DFT results

Formula & Space group & System & Theory & Remark & Result \\
\hline
ordered Sn0.625Ge0.375O & I4mm, no. 107 & on the lattice of Pb5Ge3O8 & DFT-r2SCAN & - & directionally averaged hole effective mass (harmonic mean) 1.287 m_e; median energy of optical transitions 5.016 eV \\
InAl2As2Sb & Cm & - & DFT-PBEsol & - & directionally averaged hole effective mass (harmonic mean) 0.138 m_e; isotropic shear modulus μ (Hill approximation) 31.35 GPa; modulus of elasticity (Hill average) 80.11 GPa; Hill-averaged Poisson ratio 0.278; hardness (Vickers, empirical estimate) 4.734 GPa \\
CoMnF6 & R-3, no. 148 & - & DFT-r2SCAN & not the ground state; doubtful & directionally averaged hole effective mass (harmonic mean) 4.894 m_e \\
N & C2/m & at 0.5 GPa & GLLB-SC & doubtful: the differences between the cells may be largely numerical noise or rounding & directionally averaged hole effective mass (harmonic mean) 6.319 m_e \\
C4H12F4O2Se2Sn2 & P-1, no. 2 & -2.4% uniaxial strain along [100] & PBEsol+D3(BJ) & doubtful: the cell may not be fully relaxed & directionally averaged hole effective mass (harmonic mean) 2.696 m_e \\
PtNaO6I & P312, no. 149 & - & DFT-PBEsol & - & directionally averaged hole effective mass (harmonic mean) 2.986 m_e; isotropic shear modulus μ (Hill approximation) 32.73 GPa; modulus of elasticity (Hill average) 83.80 GPa; c11 210.0 GPa; c12 101.0 GPa \\
yttrium tantalate (YTaO4) & Cmc2_1, no. 36 & - & BEEF-vdW & doubtful & directionally averaged hole effective mass (harmonic mean) 2.179 m_e \\
Al4ZnAs4S & R3m, no. 160 & - & rSCAN & - & directionally averaged hole effective mass (harmonic mean) 0.333 m_e \\